Calculated properties

[DFT (LDA)] anatase-type TiO2 with Ti-site co-doping by 2 Ga and 1 Mo per 8 formula units, most stable configuration found, fully relaxed cell, Cm symmetry, parent anatase axes a ≤ b (remark: not checked against measurements; includes local shifts around the defects): average polar displacement of Ti along a = 0.000 Å, average Ti polar off-centering along b = 0.008 Å, average c-axis polar displacement of titanium atoms = 0.023 Å, ionic polarization calculated from formal charges = 2.0 μC/cm²
[r²SCAN+rVV10] perovskite SrTiO3/CaZrO3 (111) superlattice, 2 and 2 cation planes in turn, stress-free, space group R3, pseudocubic axes a ≤ b ≤ c (remark: not checked against measurements; omits the quantum motion that keeps real SrTiO3 non-polar): average polar displacement of Ti along a = 0.097 Å, average Ti polar off-centering along b = 0.097 Å, average c-axis polar displacement of titanium atoms = 0.097 Å
[DFT (LDA)] BaTiO3 with the perovskite structure, R3m phase, (110) film, biaxial strain of 0%, a ≤ b in pseudocubic notation (remark: not checked against measurements): average polar displacement of Ti along a = 0.077 Å, average Ti polar off-centering along b = 0.077 Å, average c-axis polar displacement of titanium atoms = 0.077 Å
[r²SCAN+rVV10] SrTiO3 with the perovskite structure, (001) film clamped to the lattice of SrRuO3, space group Cc, pseudocubic axes a ≤ b (remark: not checked against measurements; functionals disagree on how polar it is; its symmetry isn't settled; omits the quantum motion that keeps real SrTiO3 non-polar): average polar displacement of Ti along a = 0.051 Å, average Ti polar off-centering along b = 0.053 Å, average c-axis polar displacement of titanium atoms = 0.010 Å
[DFT-PBEsol] anatase TiO2 with 2 Dy for Ti and 1 O vacancy in 12 formula units, lowest arrangement found, stress-free, space group P1, the ideal anatase cell's axes a ≤ b (remark: not checked against measurements; the anatase cell is partly reconstructed; includes local shifts around the defects): average polar displacement of Ti along a = 0.044 Å, average Ti polar off-centering along b = 0.057 Å, average c-axis polar displacement of titanium atoms = 0.108 Å
[DFT (LDA)] rutile TiO2 codoped with 1 Mg_Ti and 2 Sb_Ti per 8 f.u., energetically preferred among the configurations studied, free of stress, space group No. 44 (Imm2), a ≤ b (ideal rutile host axes) (remark: not checked against measurements; undoped rutile TiO2 comes out much too soft; includes local shifts around the defects): average polar displacement of Ti along a = 0.000 Å, average Ti polar off-centering along b = 0.000 Å, average c-axis polar displacement of titanium atoms = 0.035 Å
[DFT-PBEsol] perovskite-type SrTiO3 with 2 Al on the Ti sublattice and 1 vacancy on the O sublattice per 8 formula units, lowest arrangement found, stress-free, space group Amm2, pseudocubic axes a ≤ b ≤ c (remark: not checked against measurements; omits the quantum motion that keeps real SrTiO3 non-polar; includes local shifts around the defects): average polar displacement of Ti along a = 0.007 Å, average Ti polar off-centering along b = 0.007 Å, average c-axis polar displacement of titanium atoms = 0.000 Å
[DFT (LDA)] rutile-type TiO2 with 1 substitutional Pb on the Ti sublattice and 1 vacancy on the O sublattice per 16-formula-unit cell, lowest-energy configuration in the search, zero-stress geometry, symmetry Cm, a ≤ b along the parent rutile axes (remark: not checked against measurements; the rutile cell is partly reconstructed; the rutile cell can't hold a distortion that may lower it; undoped rutile TiO2 comes out much too soft; includes local shifts around the defects): average polar displacement of Ti along a = 0.003 Å, average Ti polar off-centering along b = 0.003 Å, average c-axis polar displacement of titanium atoms = 0.034 Å
[DFT-PBEsol] rutile-type TiO2 with 2 substitutional Al on the Ti sublattice and 1 vacancy on the O sublattice per 16-formula-unit cell, most stable configuration found, (101)-oriented film pseudomorphic on MoO2, P1 symmetry, axes of the ideal rutile cell (remark: not checked against measurements; the rutile cell can't hold a distortion that may lower it; for one orientation of the dopants; undoped rutile TiO2 comes out much too soft; includes local shifts around the defects): average polar displacement of Ti along a = 0.014 Å, average Ti polar off-centering along b = 0.018 Å, average c-axis polar displacement of titanium atoms = 0.054 Å
[DFT-PBEsol] perovskite SrTiO3 supercell of 4 formula units with 1 Ti replaced by Zn and another 2 by Ta, stress-free P1 cell, most stable ordering found, pseudocubic frame with a ≤ b ≤ c (remark: not checked against measurements; functionals disagree on whether it's polar; omits the quantum motion that keeps real SrTiO3 non-polar; includes local shifts around the defects): average polar displacement of Ti along a = 0.010 Å, average Ti polar off-centering along b = 0.047 Å, average c-axis polar displacement of titanium atoms = 0.023 Å
[DFT (LDA)] rutile-phase TiO2 with 1 substitutional Zr on the Ti sublattice per 8-formula-unit supercell, (110) film at +2% biaxial strain, space group Cm, the ideal rutile cell's axes a ≤ b (remark: not checked against measurements; functionals disagree on how polar it is; for one orientation of the dopants; its symmetry isn't settled; undoped rutile TiO2 comes out much too soft; includes local shifts around the defects): average polar displacement of Ti along a = 0.005 Å, average Ti polar off-centering along b = 0.005 Å, average c-axis polar displacement of titanium atoms = 0.010 Å
[r²SCAN+rVV10] perovskite-type BaTiO3 with 2 Y on the Ti sublattice and 1 vacancy on the O sublattice per 8 formula units, stress-free P1 cell, most stable ordering found, pseudocubic frame with a ≤ b ≤ c (remark: not checked against measurements; includes local shifts around the defects): average polar displacement of Ti along a = 0.124 Å, average Ti polar off-centering along b = 0.124 Å, average c-axis polar displacement of titanium atoms = 0.058 Å, ionic polarization calculated from formal charges = 18.1 μC/cm²